Calculated properties

Compound & Symmetry & System & Method & Result \\
\hline
ordered Zr$_{0.5}$Ti$_{0.5}$I$_{4}$ & P2 & - & PBE+D3(BJ) & hole effective mass m$_{h}$* harmonically averaged over directions 0.562 m0 \\
AlB$_{3}$N$_{2}$P$_{2}$ & Pmm2 & - & rev-vdW-DF2 & theoretical energy gap 0.53 eV \\
BaSnZr2O6 & Pmm2 & - & SevenNet-l3i5 (machine-learned potential) & arithmetic mean of the Voigt and Reuss shear moduli 51.50 GPa; polycrystalline Young's modulus (Hill) 133.9 GPa; isotropic Poisson ratio (VRH) 0.300; longitudinal sound velocity v$_{l}$ (polycrystalline) 5.589 km s⁻¹; polycrystalline transverse sound velocity 2.985 km s⁻¹; θ$_{D}$ from elastic constants 399.4 K \\
Ti$_{2}$PtNiSi$_{4}$ & Pm & +0.5% isotropic strain within the (010) plane & WC & density of electronic states g(E) within roughly 0.2 eV on either side of the Fermi level 0.605 states/eV per atom \\